{"compound": "aqueous reaction [Ge(OH)5]⁻ + C7H6O3 → [Ge(C7H4O3)(OH)3]⁻ + 2 H2O", "system": "ligand, in any protonation state: salicylate", "method": "DLPNO-CCSD(T)/CBS//B3LYP-D4 plus ωB97M-V/SMD solvation with no outer waters", "remark": "not checked against measurements, and ωB97M-V/SMD's mean absolute error on binding constants is 9.3 log units", "log10 of the equilibrium constant at 25 °C": 7.7}
{"compound": "[CrO2(OH)2](aq) + H3PO4(aq) = [CrO3(H3PO4)](aq) + H2O", "system": "ligand, in any protonation state: phosphate", "method": "LC-ωPBE-D3(BJ)/SMD//B3LYP-D4 with no outer waters", "remark": "not checked against measurements, and ωB97M-V/SMD's mean absolute error on binding constants is 9.3 log units", "log10 of the equilibrium constant at 25 °C": -0.7}
{"compound": "aqueous reaction [Sb(OH)6]⁻ + C2H2O4 → [Sb(C2O4)(OH)4]⁻ + 2 H2O", "system": "ligand, in any protonation state: oxalate", "method": "PBE0-D3(BJ)/SMD//B3LYP-D4 with no outer waters", "remark": "not checked against measurements, and ωB97M-V/SMD's mean absolute error on binding constants is 9.3 log units", "log10 of the equilibrium constant at 25 °C": 11.9}
{"compound": "the aqueous equilibrium [Hf(H3SiO4)(OH)(H2O)5]²⁺ + H4SiO4 ⇌ [Hf(H3SiO4)2(H2O)6]²⁺", "system": "ligand, in any protonation state: silicate", "method": "LC-ωPBE-D3(BJ)/SMD//B3LYP-D4 with no outer waters", "remark": "not checked against measurements, and ωB97M-V/SMD's mean absolute error on binding constants is 9.3 log units", "log10 of the equilibrium constant at 25 °C": 0.6}
{"compound": "[WO(C6H4O2)(C6H5O2)(OH)](aq) + C6H6O2(aq) = [WO(C6H4O2)(C6H5O2)2](aq) + H2O", "system": "ligand, in any protonation state: catecholate", "method": "PBE0-D3(BJ)/SMD//B3LYP-D4 with 12 explicit outer waters", "remark": "not checked against measurements, and ωB97M-V/SMD's mean absolute error on binding constants is 2.5 log units", "log10 of the equilibrium constant at 25 °C": -4.6}
{"compound": "ligand-exchange equilibrium [Hf(OH)2(H2O)6]²⁺ + C2H4O3 ⇌ [Hf(C2H2O3)(H2O)6]²⁺ + 2 H2O in water", "system": "ligand, in any protonation state: glycolate", "method": "ωB97M-V/SMD//B3LYP-D4 with no outer waters", "remark": "not checked against measurements, and ωB97M-V/SMD's mean absolute error on binding constants is 9.3 log units", "log10 of the equilibrium constant at 25 °C": 6.3, "standard Gibbs energy of reaction at 25 °C [kJ/mol]": -35.9}
{"compound": "reaction [TiO(C2H5NO2)(H2O)4]²⁺ + C2H5NO2 ⇌ [TiO(C2H5NO2)2(H2O)3]²⁺ + H2O in aqueous solution", "system": "ligand, in any protonation state: glycinate", "method": "PBE0-D3(BJ)/SMD//B3LYP-D4 with no outer waters", "remark": "not checked against measurements, and ωB97M-V/SMD's mean absolute error on binding constants is 9.3 log units", "log10 of the equilibrium constant at 25 °C": 7.8}
{"compound": "[MoO(OH)3(H2O)](aq) + C2H2O4(aq) = [MoO(C2O4)(OH)(H2O)2](aq) + H2O", "system": "ligand, in any protonation state: oxalate", "method": "r²SCAN-D4/SMD//B3LYP-D4 with 12 explicit outer waters", "remark": "not checked against measurements, and ωB97M-V/SMD's mean absolute error on binding constants is 2.5 log units", "log10 of the equilibrium constant at 25 °C": 6.3}
{"compound": "equilibrium [MoO3(OH)]⁻ + C6H6O3 ⇌ [MoO3(C6H5O3)(H2O)]⁻ in aqueous solution", "system": "ligand, in any protonation state: maltolate", "method": "PBE0-D3(BJ)/SMD//B3LYP-D4 with 12 explicit outer waters", "remark": "not checked against measurements, and ωB97M-V/SMD's mean absolute error on binding constants is 2.5 log units", "log10 of the equilibrium constant at 25 °C": 0.6}
{"compound": "reaction [Hf(OH)4(H2O)2] + C6H9NO6 ⇌ [Hf(C6H6NO6)(OH)(H2O)3] + 2 H2O in aqueous solution", "system": "ligand, in any protonation state: nitrilotriacetate", "method": "r²SCAN-D4/SMD//B3LYP-D4 with 12 explicit outer waters", "remark": "not checked against measurements, and ωB97M-V/SMD's mean absolute error on binding constants is 2.5 log units; a structure keeps a stray imaginary mode", "log10 of the equilibrium constant at 25 °C": 14.8}
{"compound": "aqueous complexation of [TeO(OH)2(H2O)2] by C2H4O2 to produce [Te(C2H3O2)(OH)3(H2O)2]", "system": "ligand, in any protonation state: acetate", "method": "ωB97M-V/SMD//B3LYP-D4 with 12 explicit outer waters", "remark": "not checked against measurements, and ωB97M-V/SMD's mean absolute error on binding constants is 2.5 log units", "log10 of the equilibrium constant at 25 °C": 2.9, "standard Gibbs energy of reaction at 25 °C [kJ/mol]": -16.4}
{"compound": "formation of [TiO(C3H4O3)(OH)2]²⁻ and 2 H2O from [TiO(OH)4]²⁻ and C3H6O3 in aqueous solution", "system": "ligand, in any protonation state: L-lactate", "method": "r²SCAN-D4/SMD//B3LYP-D4 with 12 explicit outer waters", "remark": "not checked against measurements, and ωB97M-V/SMD's mean absolute error on binding constants is 2.5 log units", "log10 of the equilibrium constant at 25 °C": 10.2}
{"compound": "the aqueous equilibrium [NbO(OH)3(H2O)2] + C10H16N2O8 ⇌ [NbO(C10H13N2O8)(H2O)] + 4 H2O", "system": "ligand, in any protonation state: ethylenediaminetetraacetate", "method": "PBE0-D3(BJ)/SMD//B3LYP-D4 with 12 explicit outer waters", "remark": "not checked against measurements, and ωB97M-V/SMD's mean absolute error on binding constants is 2.5 log units", "log10 of the equilibrium constant at 25 °C": 11.4}
{"compound": "reaction [MoO(OH)3(H2O)] + C6H8O7 ⇌ [MoO(C6H5O7)(H2O)2] + 2 H2O in aqueous solution", "system": "ligand, in any protonation state: citrate", "method": "ωB97M-V/SMD//B3LYP-D4 with 12 explicit outer waters", "remark": "not checked against measurements, and ωB97M-V/SMD's mean absolute error on binding constants is 2.5 log units", "log10 of the equilibrium constant at 25 °C": 7.7, "standard Gibbs energy of reaction at 25 °C [kJ/mol]": -44.1}
{"compound": "the aqueous equilibrium [Ge(OH)4] + C6H6O3 ⇌ [Ge(C6H5O3)(OH)3(H2O)]", "system": "ligand, in any protonation state: maltolate", "method": "PBE0-D3(BJ)/SMD//B3LYP-D4 with 12 explicit outer waters", "remark": "not checked against measurements, and ωB97M-V/SMD's mean absolute error on binding constants is 2.5 log units", "log10 of the equilibrium constant at 25 °C": 3.6}
{"compound": "equilibrium [WO3(OH)]⁻ + C6H6O3 ⇌ [WO2(C6H5O3)(OH)2]⁻ in aqueous solution", "system": "ligand, in any protonation state: maltolate", "method": "PBE0-D3(BJ)/SMD//B3LYP-D4 with 12 explicit outer waters", "remark": "not checked against measurements, and ωB97M-V/SMD's mean absolute error on binding constants is 2.5 log units", "log10 of the equilibrium constant at 25 °C": 3.2}
{"compound": "[MoO2(C2HO4)2(H2O)](aq) + C2H2O4(aq) = [MoO2(C2HO4)2(C2H2O4)](aq) + H2O", "system": "ligand, in any protonation state: oxalate", "method": "r²SCAN-D4/SMD//B3LYP-D4 with no outer waters", "remark": "not checked against measurements, and ωB97M-V/SMD's mean absolute error on binding constants is 9.3 log units", "log10 of the equilibrium constant at 25 °C": -4.0}
{"compound": "ligand-exchange equilibrium [TiO(H2O)5]²⁺ + C2H5NO2 ⇌ [Ti(C2H4NO2)(OH)(H2O)3]²⁺ + 2 H2O in water", "system": "ligand, in any protonation state: acetohydroxamate", "method": "DLPNO-CCSD(T)/CBS//B3LYP-D4 plus ωB97M-V/SMD solvation with no outer waters", "remark": "not checked against measurements, and ωB97M-V/SMD's mean absolute error on binding constants is 9.3 log units", "log10 of the equilibrium constant at 25 °C": -2.8}
{"compound": "aqueous reaction [As(C2H4NO2)(OH)5]⁻ + C2H5NO2 → [AsO(C2H4NO2)2(OH)2]⁻ + 2 H2O", "system": "ligand, in any protonation state: glycinate", "method": "r²SCAN-D4/SMD//B3LYP-D4 with no outer waters", "remark": "not checked against measurements, and ωB97M-V/SMD's mean absolute error on binding constants is 9.3 log units", "log10 of the equilibrium constant at 25 °C": -2.2}
{"compound": "the aqueous equilibrium [NbO(OH)3(H2O)2] + Br⁻ + H⁺ ⇌ [NbOBr(OH)2(H2O)2] + H2O", "method": "ωB97M-V/C-PCM//B3LYP-D4 with no outer waters and a literature proton hydration energy", "remark": "not checked against measurements, and ωB97M-V/SMD's mean absolute error on binding constants is 9.3 log units", "log10 of the equilibrium constant at 25 °C": -0.1}
{"compound": "the aqueous equilibrium [Pt(OH)4(H2O)2] + C3H4N2 ⇌ [Pt(C3H4N2)(OH)4(H2O)] + H2O", "system": "ligand, in any protonation state: imidazole", "method": "ωB97M-V/SMD//B3LYP-D4 with 12 explicit outer waters", "remark": "not checked against measurements, and ωB97M-V/SMD's mean absolute error on binding constants is 2.5 log units", "log10 of the equilibrium constant at 25 °C": 10.6, "standard Gibbs energy of reaction at 25 °C [kJ/mol]": -60.7}
{"compound": "aqueous ligand substitution [TaO(OH)4(H2O)]⁻ + C6H6O → [Ta(C6H5O)(OH)5]⁻ + H2O", "system": "ligand, in any protonation state: phenolate", "method": "ωB97M-V/SMD//B3LYP-D4 with no outer waters", "remark": "not checked against measurements, and ωB97M-V/SMD's mean absolute error on binding constants is 9.3 log units", "log10 of the equilibrium constant at 25 °C": 1.5, "standard Gibbs energy of reaction at 25 °C [kJ/mol]": -8.6}
{"compound": "reaction [Hf(OH)4(H2O)2] + C9H7NO ⇌ [Hf(C9H6NO)(OH)3(H2O)] + 2 H2O in aqueous solution", "system": "ligand, in any protonation state: 8-hydroxyquinolinate", "method": "PBE0-D3(BJ)/SMD//B3LYP-D4 with no outer waters", "remark": "not checked against measurements, and ωB97M-V/SMD's mean absolute error on binding constants is 9.3 log units", "log10 of the equilibrium constant at 25 °C": 7.9}
{"compound": "the aqueous equilibrium [TeO(C2H3O2)(OH)4]⁻ + C2H4O2 ⇌ [TeO(C2H3O2)2(OH)3]⁻ + H2O", "system": "ligand, in any protonation state: acetate", "method": "r²SCAN-D4/SMD//B3LYP-D4 with no outer waters", "remark": "not checked against measurements, and ωB97M-V/SMD's mean absolute error on binding constants is 9.3 log units", "log10 of the equilibrium constant at 25 °C": -2.6}